Simulation summary

1. AgHg2BSe4 in I-4, No. 82, point defect Au(Ag), 1/4 substitution: SevenNet-l3i5 (machine-learned potential) energy of substitution 0.4 eV
2. Ti5In2N3 in R-3m, Tl substituting for In, 1 in 8: LDA (remark: doubtful: it includes the strain energy of another functional's geometry) energy of substitution 0.4 eV
3. Mg2OS in Pmmn, No. 59, point defect P(S), 1/8 substitution: PBEsol energy of substitution 3.2 eV
4. Cs2SiF6 in Fm-3m, No. 225, point defect B(Si), 1/4 substitution: r2SCAN (remark: doubtful) energy of substitution 8.6 eV
5. HfV8Mo3 in P3m1, No. 156, point defect Ta(V) (site 4 of 4), 1/24 substitution: SCAN+rVV10 (remark: doubtful: it includes the strain energy of another functional's geometry) energy of substitution 0.5 eV
6. In7GaAs4Sb4 in Pm, Si substituting for As (site 1 of 4), 1 in 8: HSE06 (remark: doubtful: it includes the strain energy of another functional's geometry) energy of substitution 1.4 eV
7. InAl2As2Sb in I-4m2, No. 119, point defect Si(As), 1/10 substitution: HSE06 (remark: doubtful: it includes the strain energy of another functional's geometry) energy of substitution 2.2 eV
8. HfRh4Ga3 in P4/mmm, No. 123, point defect Si(Ga) (site 2 of 3), 1/12 substitution: PET-OMat-S (machine-learned potential) energy of substitution 0.2 eV
9. SrAgIn in P31m, No. 157, point defect Au(Ag) (next to 3 In and 6 Sr), 1/9 substitution: HSE06 energy of substitution -0.8 eV
10. CaMgY2 in P4mm, Cd substituting for Ca, 1 in 8: HSE06 energy of substitution -0.4 eV
11. Sr2Ti2AsSbOF2 in I4mm, No. 107, point defect S(O), 1/4 substitution: PBEsol energy of substitution 3.4 eV
12. InFeB2O6 in R-3, Mg substituting for In, 1 in 7: r2SCAN+rVV10 (remark: not the ground state) energy of substitution -0.6 eV
13. C40 CrSi2 in P6222, Mo substituting for Si, 1 in 18: r2SCAN energy of substitution 2.8 eV
14. In2PbCl2Br2 in P-1, No. 2, point defect Ga(Pb), 1/5 substitution: r2SCAN+rVV10 energy of substitution 1.0 eV
15. La3Cu4Al4 in I-42m, No. 121, point defect Au(Cu), 1/12 substitution: PET-OMat-S (machine-learned potential) energy of substitution -1.0 eV
16. Pd2ZnIn in P4/mmm, No. 123, point defect Mg(In), 1/8 substitution: GAM (remark: doubtful: it includes the strain energy of another functional's geometry) energy of substitution -0.1 eV
17. Ca2Cu3Ge in P63/mmc, No. 194, point defect Sn(Ge), 1/6 substitution: r2SCAN energy of substitution 0.2 eV
18. La2RuAgC in P4/mmm, No. 123, point defect Cd(Ag), 1/6 substitution: r2SCAN+SOC energy of substitution -0.2 eV
19. Cs2AgVS4 in Fddd, No. 70, point defect W(V), 1/4 substitution: r2SCAN (remark: doubtful: it includes the strain energy of another functional's geometry) energy of substitution 1.9 eV
20. mullite-type Bi2Al4O9, point defect Co(Al) (6-fold site), 1/8 substitution: HSE06 energy of substitution 4.6 eV
21. Pt8In2P in Cmmm, No. 65, point defect Pb(In), 1/6 substitution: r2SCAN+SOC (remark: doubtful: it includes the strain energy of another functional's geometry) energy of substitution 1.5 eV
22. Sc4RuCu2Ga in R-3m, No. 166, point defect Ge(Ga), 1/4 substitution: PBEsol energy of substitution -0.5 eV
23. CaRu6P4 in P-6m2, S substituting for P (9-fold site), 1 in 12: HSE06 energy of substitution 1.6 eV
24. TiCo2Al2 in I4/mmm, No. 139, point defect Pb(Al), 1/10 substitution: PET-OMat-S (machine-learned potential) energy of substitution 2.1 eV
25. RbPt2S3 in R-3m, Co substituting for Pt (6-fold site), 1 in 8: PBEsol energy of substitution 0.7 eV
26. cotunnite-type SnCl2, point defect Al(Sn), 1/8 substitution: TPSS (remark: doubtful: it includes the strain energy of another functional's geometry) energy of substitution -0.1 eV
27. MgZn5Te6 in P3m1, No. 156, point defect Ga(Zn) (site 2 of 5), 1/15 substitution: r2SCAN energy of substitution 1.3 eV
28. ordered Cd0.25Zn0.75O in P21, No. 4, point defect F(O) (site 1 of 4), 1/16 substitution: r2SCAN energy of substitution -0.5 eV
29. Ba5Ga5Sn in P-6m2, No. 187, point defect Si(Ga) (3-fold site), 1/20 substitution: r2SCAN energy of substitution 0.3 eV
30. MnFe in P-6m2, No. 187, point defect Cr(Fe), 1/18 substitution: BEEF-vdW energy of substitution 0.2 eV
31. A15 Mo3Ge, point defect Ni(Ge), 1/8 substitution: LDA (remark: doubtful: it includes the strain energy of another functional's geometry) energy of substitution 0.5 eV
32. Hf3Au2Al in Fd-3m, Cd substituting for Au, 1 in 8: vdW-DF-cx (remark: doubtful: it includes the strain energy of another functional's geometry) energy of substitution 1.3 eV